First-principles data

Formula	Space group	Case	Method	E_form [eV per atom]	experiment
FeF2	C2/m	-	PBE+U	-2.57	FeF2 (P42/mnm): formation enthalpy = -702.9 kJ/mol (298 K)
La3Au4Sn4	Immm	-	r2SCAN	-0.81	-
Na6Mg7	P6/mmm	spin-restricted	r2SCAN	0.17	-
Mn2FeTaO6	R3	-	r2SCAN+U	-2.37	-
Cs2HfO3	Cmcm	-	r2SCANh	-2.70	-
Ca2CrCl6	P-1	-	r2SCAN+rVV10	-2.32	-
Cu2MoSe4	I-42m	-	optB86b-vdW	-0.30	-
VTcF6	R-3	-	r2SCAN+U+rVV10	-2.71	-